Computed values

Q: What does r²SCAN give for Lu1 Ru2 Si2 [I4/mmm, no. 139]?
A: The average DOS within approximately ±0.4 eV of the Fermi level is 0.449 states/eV per atom.

Q: What does TPSS give for Hg1 Li1 Na1 [P-6m2, no. 187]?
A: The average DOS within approximately ±0.4 eV of the Fermi level is 0.459 states/eV per atom.

Q: What does rev-vdW-DF2 give for a neutral vacancy on the Sc sublattice in Cu2 I1 N2 Sc1 [P-6m2, no. 187] (supercell size: 24 atoms) (remark: doubtful: a reported test of magnetic order or of stability may not show what is said of it)?
A: The average DOS within approximately ±0.4 eV of the Fermi level is 0.548 states/eV per atom.

Task: estimate the GGA-PBEsol result for C2 Hf1 Zr1 [R-3m, no. 166].
Answer: average DOS within approximately ±0.4 eV of the Fermi level 0.154 states/eV per atom

Task: estimate the GGA-PBE result for Cd substituting for Ga (site 2 of 3) in Ga3Al3N5P [P3m1] (1 in 9).
Answer: average DOS within approximately ±0.4 eV of the Fermi level 0.034 states/eV per atom

Task: estimate the GGA-PBEsol result for SnWO5 [Pmma].
Answer: average DOS within approximately ±0.4 eV of the Fermi level 0.161 states/eV per atom

Q: What does GGA-PBE give for Cr on the Mn site (site 1 of 2) in Mn2 Pt2 Sb1 Sn1 [R3m, no. 160] (25% Cr doping)?
A: The average DOS within approximately ±0.4 eV of the Fermi level is 0.500 states/eV per atom, the spin polarization ratio near the Fermi energy is 27.05 %, the net magnetic moment of the simulation cell (spin only) is 14.16 μ_B and the maximum atom-resolved spin moment is 3.915 μ_B.

Q: What does GGA-PBE give for Cd3 Sn1 Te4 [P4/mmm, no. 123] (remark: doubtful)?
A: The average DOS within approximately ±0.4 eV of the Fermi level is 0.255 states/eV per atom.